First-principles data

Crystal	Symmetry	Case	Functional	non-dissociative H$_2$ adsorption energy with the r2SCAN functional [eV]
AsGaSr (210)	Pnma, no. 62	-	DFT (r2SCAN)	-0.09
SnTeTm$_2$ (001)	I4$_1$/amd, no. 141	-	DFT (r2SCAN)	-0.25
CaMg6Ga2	P4/mmm	(112) surface	DFT (r2SCAN)	-0.09
hexagonal NTa$_2$ (11$\bar{2}$1)	P$\bar{3}$1m, no. 162	-	DFT (r2SCAN)	-0.61
rock-salt ZrC	Fm-3m	(100) surface	DFT (r2SCAN)	-0.12
As$_4$K$_2$Zn$_5$ (100)	Cmcm, no. 63	-	DFT (r2SCAN)	-0.05
Ge$_2$Hf$_2$Ta (211)	P4/mbm, no. 127	-	DFT (r2SCAN)	-0.67
Cu2CdGeSe3S	Cm	(010) surface	DFT (r2SCAN)	-0.08
MgOSc$_2$ (10$\bar{1}$4)	R$\bar{3}$m, no. 166	-	DFT (r2SCAN)	-0.09
Hf$_5$N$_4$ (001)	I4/m, no. 87	-	DFT (r2SCAN)	-0.19
CaO$_3$Ru (121)	Pnma, no. 62	-	DFT (r2SCAN)	-0.38
O3-NaO$_2$V (10$\bar{1}$4)	-	-	DFT (r2SCAN)	-0.08
Al$_2$C$_3$Zr$_5$ (0001)	R$\bar{3}$m, no. 166	-	DFT (r2SCAN)	-0.22
Al$_2$GeN$_4$Zn (010)	Pmn2$_1$, no. 31	-	DFT (r2SCAN)	-0.13
ordered ZnTe$_{0.5}$S$_{0.5}$ (102)	I$\bar{4}$2d, no. 122	-	DFT (r2SCAN)	-0.05
C$_3$Nb$_2$Ti (010)	Immm, no. 71	-	DFT (r2SCAN)	-0.15
Nb$_2$NiSi$_2$ (121)	Immm, no. 71	-	DFT (r2SCAN)	-0.49
Ag$_2$O$_7$S$_2$ (102)	P$\bar{1}$, no. 2	-	DFT (r2SCAN)	-0.20
CSbTi$_3$ (010)	Cmcm, no. 63	-	DFT (r2SCAN)	-0.33
PdTh (210)	Pnma, no. 62	-	DFT (r2SCAN)	-0.13
orthorhombic CeO$_3$V (121)	-	-	DFT (r2SCAN)	-0.21
Aurivillius-phase Bi$_2$Nb$_2$O$_9$Sr (100)	Cmc2$_1$, no. 36	-	DFT (r2SCAN)	-0.08
O$_3$TiV (11$\bar{2}$0)	R3c, no. 161	-	DFT (r2SCAN)	-0.40
As$_4$Ga$_2$MgSn (100)	I$\bar{4}$, no. 82	-	DFT (r2SCAN)	-0.10
ilmenite-type O$_3$TiZn (0001)	-	-	DFT (r2SCAN)	-0.10
O$_6$SrV$_3$ (110)	Immm, no. 71	-	DFT (r2SCAN)	-0.11
AsLa$_2$Sn (010)	Cmcm, no. 63	-	DFT (r2SCAN)	-0.13
Ca3PdGe3	C2/m	(20-1) surface	DFT (r2SCAN)	-0.10
Ga$_4$Mg$_2$Y (110)	C2/c, no. 15	-	DFT (r2SCAN)	-0.20
monoclinic Li$_2$O$_3$Zr (10$\bar{1}$)	-	-	DFT (r2SCAN)	-0.12
Y3PdSi3	C2/m	(20-1) surface	DFT (r2SCAN)	-0.22
Ba$_2$IrO$_6$Sr (010)	C2/m, no. 12	-	DFT (r2SCAN)	-0.17